DFT (r2SCAN) predicts that Mn2Pt3Ni2 (Cm, No. 8) has a crystal density of 13.83 g/cc, an average nearest-neighbor distance of 2.581 Å, a length of lattice vector a of 8.752 Å, a b-axis lattice constant of 2.780 Å, a c of 8.037 Å and a lattice angle β of the conventional cell of 93.82 °.